Ca5Pd6In in Immm | r²SCAN | imaginary part of the interband dielectric function at 3 eV: 5.4 | imaginary part of the interband dielectric function at 5 eV: 4.3
rhombohedral Y₄Ru₂Rh intermetallic in R3̄m | r²SCAN | imaginary part of the interband dielectric function at 0.5 eV: 45 | imaginary part of the interband dielectric function at 0.75 eV: 58 | imaginary part of the interband dielectric function at 1 eV: 42 | imaginary part of the interband dielectric function at 1.25 eV: 33 | imaginary part of the interband dielectric function at 1.5 eV: 26 | imaginary part of the interband dielectric function at 2 eV: 15
hexagonal ScTc₂Be₉ intermetallic in P6₃/mmc | r²SCAN | imaginary part of the interband dielectric function at 0.5 eV: 73 | imaginary part of the interband dielectric function at 0.75 eV: 36 | imaginary part of the interband dielectric function at 1 eV: 34 | imaginary part of the interband dielectric function at 1.25 eV: 33 | imaginary part of the interband dielectric function at 1.5 eV: 33 | imaginary part of the interband dielectric function at 2 eV: 25
La2Pd4SnP3 in P-4m2 | r²SCAN | imaginary part of the interband dielectric function at 3 eV: 11 | imaginary part of the interband dielectric function at 5 eV: 9.1
tetragonal MnCo₂Ru intermetallic in P4/mmm | r²SCAN | imaginary part of the interband dielectric function at 3 eV: 19 | imaginary part of the interband dielectric function at 5 eV: 7.5
hexagonal Sc₃Zn₂In₃ intermetallic in P6̄2m | r²SCAN | imaginary part of the interband dielectric function at 3 eV: 14 | imaginary part of the interband dielectric function at 5 eV: 8.2
hexagonal yttrium copper silicide YCuSi in P6₃/mmc | r²SCAN | imaginary part of the interband dielectric function at 3 eV: 7.8 | imaginary part of the interband dielectric function at 5 eV: 9.8
orthorhombic Sr₃In₉Ga₂ intermetallic in Immm | r²SCAN | imaginary part of the interband dielectric function at 3 eV: 13 | imaginary part of the interband dielectric function at 5 eV: 3.3
Ti4MoPd in P4/mmm | r²SCAN | imaginary part of the interband dielectric function at 0.5 eV: 96 | imaginary part of the interband dielectric function at 0.75 eV: 67 | imaginary part of the interband dielectric function at 1 eV: 47 | imaginary part of the interband dielectric function at 1.25 eV: 40 | imaginary part of the interband dielectric function at 1.5 eV: 34 | imaginary part of the interband dielectric function at 2 eV: 27
cubic La₁₂Ir₆Sn intermetallic in Im3̄ | r²SCAN | imaginary part of the interband dielectric function at 3 eV: 12 | imaginary part of the interband dielectric function at 5 eV: 7.6
Sr2CuAu3Sn4 in P-4m2 | r²SCAN | imaginary part of the interband dielectric function at 3 eV: 14 | imaginary part of the interband dielectric function at 5 eV: 5.5
orthorhombic yttrium rhodium silicide Y₄Rh₃Si in Pmm2 | r²SCAN | imaginary part of the interband dielectric function at 0.5 eV: 68 | imaginary part of the interband dielectric function at 0.75 eV: 53 | imaginary part of the interband dielectric function at 1 eV: 36 | imaginary part of the interband dielectric function at 1.25 eV: 34 | imaginary part of the interband dielectric function at 1.5 eV: 32 | imaginary part of the interband dielectric function at 2 eV: 23
monoclinic Ba₂AuSn₂ intermetallic in C2/m | r²SCAN | imaginary part of the interband dielectric function at 0.5 eV: 14 | imaginary part of the interband dielectric function at 0.75 eV: 16 | imaginary part of the interband dielectric function at 1 eV: 16 | imaginary part of the interband dielectric function at 1.25 eV: 14 | imaginary part of the interband dielectric function at 1.5 eV: 14 | imaginary part of the interband dielectric function at 2 eV: 15
orthorhombic YZn₆Ga₆ intermetallic in Immm | r²SCAN | imaginary part of the interband dielectric function at 0.5 eV: 184 | imaginary part of the interband dielectric function at 0.75 eV: 107 | imaginary part of the interband dielectric function at 1 eV: 86 | imaginary part of the interband dielectric function at 1.25 eV: 72 | imaginary part of the interband dielectric function at 1.5 eV: 51 | imaginary part of the interband dielectric function at 2 eV: 35
Sc4Rh2Cu in R-3m | r²SCAN | imaginary part of the interband dielectric function at 3 eV: 10 | imaginary part of the interband dielectric function at 5 eV: 10
Ba2Pt4InBi3 in P-4m2 | r2SCAN+rVV10 | imaginary part of the interband dielectric function at 0.5 eV: 56 | imaginary part of the interband dielectric function at 0.75 eV: 39 | imaginary part of the interband dielectric function at 1 eV: 25 | imaginary part of the interband dielectric function at 1.25 eV: 21 | imaginary part of the interband dielectric function at 1.5 eV: 18 | imaginary part of the interband dielectric function at 2 eV: 15
rhombohedral MgSn₂ intermetallic in R3̄m | r²SCAN | imaginary part of the interband dielectric function at 3 eV: 14 | imaginary part of the interband dielectric function at 5 eV: 4.2
Sr2PtAg3 in Cm | r²SCAN | imaginary part of the interband dielectric function at 3 eV: 8.3 | imaginary part of the interband dielectric function at 5 eV: 3.4
TaNb4Al in C2/m | r²SCAN | imaginary part of the interband dielectric function at 3 eV: 16 | imaginary part of the interband dielectric function at 5 eV: 13
tetragonal Zr₄TiCo intermetallic in P4/mcc | r²SCAN | imaginary part of the interband dielectric function at 0.5 eV: 97 | imaginary part of the interband dielectric function at 0.75 eV: 71 | imaginary part of the interband dielectric function at 1 eV: 62 | imaginary part of the interband dielectric function at 1.25 eV: 44 | imaginary part of the interband dielectric function at 1.5 eV: 33 | imaginary part of the interband dielectric function at 2 eV: 23
V2W2Mo3 in C2/m | r²SCAN | imaginary part of the interband dielectric function at 0.5 eV: 58 | imaginary part of the interband dielectric function at 0.75 eV: 43 | imaginary part of the interband dielectric function at 1 eV: 41 | imaginary part of the interband dielectric function at 1.25 eV: 37 | imaginary part of the interband dielectric function at 1.5 eV: 33 | imaginary part of the interband dielectric function at 2 eV: 27
rhombohedral Fe₅Co₂ intermetallic in R3̄m | r²SCAN | imaginary part of the interband dielectric function at 0.5 eV: 31 | imaginary part of the interband dielectric function at 0.75 eV: 27 | imaginary part of the interband dielectric function at 1 eV: 28 | imaginary part of the interband dielectric function at 1.25 eV: 23 | imaginary part of the interband dielectric function at 1.5 eV: 21 | imaginary part of the interband dielectric function at 2 eV: 18
monoclinic Ba₂PdCu₂ intermetallic in C2/m | r²SCAN | imaginary part of the interband dielectric function at 0.5 eV: 33 | imaginary part of the interband dielectric function at 0.75 eV: 29 | imaginary part of the interband dielectric function at 1 eV: 23 | imaginary part of the interband dielectric function at 1.25 eV: 17 | imaginary part of the interband dielectric function at 1.5 eV: 14 | imaginary part of the interband dielectric function at 2 eV: 11
Ti4Ta2C5 in C2/m | r²SCAN | imaginary part of the interband dielectric function at 0.5 eV: 45 | imaginary part of the interband dielectric function at 0.75 eV: 32 | imaginary part of the interband dielectric function at 1 eV: 22 | imaginary part of the interband dielectric function at 1.25 eV: 22 | imaginary part of the interband dielectric function at 1.5 eV: 23 | imaginary part of the interband dielectric function at 2 eV: 19
hexagonal ordered Y₂Sn₀.₅Ge₀.₅N in P6̄m2 | r²SCAN | imaginary part of the interband dielectric function at 3 eV: 8.1 | imaginary part of the interband dielectric function at 5 eV: 6.1
tetragonal YMg₂Sn intermetallic in P4/mmm | r²SCAN | imaginary part of the interband dielectric function at 3 eV: 12 | imaginary part of the interband dielectric function at 5 eV: 7.7
orthorhombic Pd₂GeSb in Pmc2₁ | r²SCAN | imaginary part of the interband dielectric function at 0.5 eV: 68 | imaginary part of the interband dielectric function at 0.75 eV: 40 | imaginary part of the interband dielectric function at 1 eV: 32 | imaginary part of the interband dielectric function at 1.25 eV: 24 | imaginary part of the interband dielectric function at 1.5 eV: 20 | imaginary part of the interband dielectric function at 2 eV: 17
LaCuGaAl2 in Imm2 | r²SCAN | imaginary part of the interband dielectric function at 0.5 eV: 49 | imaginary part of the interband dielectric function at 0.75 eV: 39 | imaginary part of the interband dielectric function at 1 eV: 32 | imaginary part of the interband dielectric function at 1.25 eV: 35 | imaginary part of the interband dielectric function at 1.5 eV: 28 | imaginary part of the interband dielectric function at 2 eV: 27
monoclinic Sr₂GaSbAs in P2₁/m | r2SCAN+rVV10 | imaginary part of the interband dielectric function at 3 eV: 11 | imaginary part of the interband dielectric function at 5 eV: 8.2
Mg3Au4 in I4/mmm | r²SCAN | imaginary part of the interband dielectric function at 0.5 eV: 75 | imaginary part of the interband dielectric function at 0.75 eV: 54 | imaginary part of the interband dielectric function at 1 eV: 34 | imaginary part of the interband dielectric function at 1.25 eV: 27 | imaginary part of the interband dielectric function at 1.5 eV: 22 | imaginary part of the interband dielectric function at 2 eV: 11
MgSc5S6 in C2/m | r²SCAN | imaginary part of the interband dielectric function at 0.5 eV: 148 | imaginary part of the interband dielectric function at 0.75 eV: 32 | imaginary part of the interband dielectric function at 1 eV: 11 | imaginary part of the interband dielectric function at 1.25 eV: 6.2 | imaginary part of the interband dielectric function at 1.5 eV: 3.9 | imaginary part of the interband dielectric function at 2 eV: 2.0
Ba2Pd4AuBi3 in P-4m2 | r2SCAN+rVV10 | imaginary part of the interband dielectric function at 0.5 eV: 56 | imaginary part of the interband dielectric function at 0.75 eV: 37 | imaginary part of the interband dielectric function at 1 eV: 21 | imaginary part of the interband dielectric function at 1.25 eV: 15 | imaginary part of the interband dielectric function at 1.5 eV: 13 | imaginary part of the interband dielectric function at 2 eV: 12